Computed values

Task: estimate the RS-DDH result for YSeF (yttrium selenide fluoride) (P4/nmm).
Answer: calculated band gap Eg 2.06 eV